Simulation summary

a-InGaZnO4 model prepared by cooling at 270 K/ps, O atom (bonded to 2 Ga and 2 Zn; 2.52 Å from the defect) at interstitial H (charge -1; as H on metal; nearest metals Ga at 1.7 Å, In at 2.3 Å, Ga at 2.5 Å, Ga at 2.6 Å and Zn at 3.1 Å) by LAK on r2SCAN geometries (remark: such values missed their lab check; a learned potential made the glass; usually not the lowest form at this charge) → ¹⁷O C_Q 3.56 MHz